HSE06 on r²SCAN geometries predicts that 4H-SiC (space group P6₃mc) with 1.56% of the Si atoms replaced by V (7.6×10²⁰ cm⁻³) (uncharged dopants in a regular array, each on a quasi-cubic site next to 4 carbon atoms, r2SCAN lattice as before doping, mirror-only site symmetry, SOC ignored) (remark: not checked against measurements; another form is close in energy, and other methods may prefer it) has a share of the conduction band edge on V of 17 % and a spin splitting of the conduction band edge (minority minus majority) of -0.014 eV.